{"compound": "m-HfO2", "system": "Mo-on-Hf substitution, charge 0, spin 1, about C1 symmetry, nucleus: Hf with 7 O at 2.05 to 2.25 Å, 3.42 Å from the atom with the most spin", "method": "DD-PBE0 on HSE06 geometries", "remark": "hardly checked against measurements for such a metal; the isotropic part lacks core polarization", "isotropic hyperfine coupling constant of ¹⁷⁷Hf [MHz]": 7.01, "¹⁷⁷Hf anisotropic hyperfine parameter b (A∥ = a + 2b) [MHz]": 0.31}